Computed values

Task: estimate the DFT (PBE) result for wurtzite MgTe in P6₃mc, no. 186 (-2.4% biaxial strain in the (0001) plane).
Answer: calculated min. direct gap 2.378 eV
Experimentally, unstrained MgTe (β, wurtzite, P63mc) has a band gap of 3.49 eV (direct).